Calculated properties

H3SBr in R3m, -1.5% uniaxial strain along [1-100] by optB88-vdW -> lowest zone-centre optic mode frequency (negative when imaginary) 123.5 cm-1
CoPtHf4 in P4/mmm, tetragonal by PBEsol -> lowest zone-centre optic mode frequency (negative when imaginary) 53.70 cm-1
Al2PAsO8 in Cmmm, orthorhombic, applied [001]–[100] shear of +1.2% by HSE06 -> lowest zone-centre optic mode frequency (negative when imaginary) 194.2 cm-1
Ir2VTa in I-4m2, tetragonal, keeping the TaCoIr2 lattice by PBEsol -> lowest zone-centre optic mode frequency (negative when imaginary) 131.7 cm-1
Cu4ScMg in F-43m, cubic, -1% strain applied along the [111] axis by PBEsol -> lowest zone-centre optic mode frequency (negative when imaginary) 116.8 cm-1
SnPdTe4 in C2/m, monoclinic by vdW-DF2 -> lowest zone-centre optic mode frequency (negative when imaginary) 47.31 cm-1
AlInCl6 in C2, monoclinic by HSE06+D3 -> lowest zone-centre optic mode frequency (negative when imaginary) 84.10 cm-1
AlSiTe3 in P-31m, trigonal, keeping the InSiTe3 lattice by r²SCAN+rVV10 -> lowest zone-centre optic mode frequency (negative when imaginary) 64.32 cm-1
CrS in P63/mmc by MACE-MPA-0 (machine-learned potential) (remark: not the ground state) -> lowest zone-centre optic mode frequency (negative when imaginary) 91.67 cm-1
Si in Ia-3, cubic, pressure: 8 GPa by LDA -> lowest zone-centre optic mode frequency (negative when imaginary) 124.7 cm-1
MoB2 in P63/mmc, on the lattice of CrB2 by r2SCAN -> lowest zone-centre optic mode frequency (negative when imaginary) 138.3 cm-1
Zn8SeTe7 in P-42m, tetragonal by PET-MAD-S 1.6 (machine-learned potential) -> lowest zone-centre optic mode frequency (negative when imaginary) 49.91 cm-1
AlReGe in P4/nmm, tetragonal by PET-OMAD-S (machine-learned potential) -> lowest zone-centre optic mode frequency (negative when imaginary) 116.7 cm-1, isotropic average of the lattice thermal conductivity tensor at 300 K 15.19 W/mK, κ_L perpendicular to c at 300 K 16.89 W/mK, c-axis phonon thermal conductivity κ_ph at T = 300 K 11.81 W/mK, direction-averaged lattice contribution to the thermal conductivity at 300 K with every element isotopically pure 15.71 W/mK
SnO2 in I4/m, tetragonal by SevenNet-0+D3(BJ) (machine-learned potential) -> lowest zone-centre optic mode frequency (negative when imaginary) 73.36 cm-1
Mn3Si in Fm-3m by PET-OMat-S (machine-learned potential) -> lowest zone-centre optic mode frequency (negative when imaginary) 224.0 cm-1
TiW2NbC2 in Pm by PBEsol -> lowest zone-centre optic mode frequency (negative when imaginary) 137.6 cm-1, electron-phonon mass enhancement parameter λ 0.312, mean free path l_e of conduction electrons at 300 K 8.482 nm
Ge2S3Se in Pm, monoclinic by rVV10 -> lowest zone-centre optic mode frequency (negative when imaginary) 83.27 cm-1
In5NP4 in R3m by PET-OMAD-S+D3(BJ) (machine-learned potential) -> lowest zone-centre optic mode frequency (negative when imaginary) 35.25 cm-1
Co2Fe7 in P-31m by HSE06 (remark: doubtful: the cells may be in different spin or electronic states, so their differences needn't come from the stated change) -> lowest zone-centre optic mode frequency (negative when imaginary) 131.6 cm-1
Ca2Pd4SiGeSb2 in Amm2, on the lattice of Ca2Pd4SiGeAs2 by PBEsol -> lowest zone-centre optic mode frequency (negative when imaginary) 44.02 cm-1
Cu2ZnSnS4 in I-4, -4.5% uniaxial strain along [001] by PBEsol -> lowest zone-centre optic mode frequency (negative when imaginary) 72.78 cm-1
Bi2SrS4 in Cmcm, orthorhombic by PET-OMat-S (machine-learned potential) -> lowest zone-centre optic mode frequency (negative when imaginary) -45.52 cm-1
Ru3Ta2Hf in P4/mmm, tetragonal by MACE-MPA-0 (machine-learned potential) -> lowest zone-centre optic mode frequency (negative when imaginary) 56.58 cm-1
CuMo4 in I4/m, tetragonal by PBEsol -> lowest zone-centre optic mode frequency (negative when imaginary) 143.3 cm-1, ρ_ab (phonon-limited, 300 K) 46.92 micro-ohm cm, phonon-limited resistivity along the c axis at 300 K 29.33 micro-ohm cm, electron-phonon mass enhancement parameter λ 0.857, mean free path l_e of conduction electrons at 300 K 2.736 nm